DFT results

We ran revPBE+D3(BJ) on monoclinic Bi3S2Sb3SeTe6 (Cm) (remark: doubtful: it includes the strain energy of another functional's geometry) and found that its energy of mixing from BiSbSeTe2 and BiSbSTe2 in the R3m structure is 2.788 meV/atom.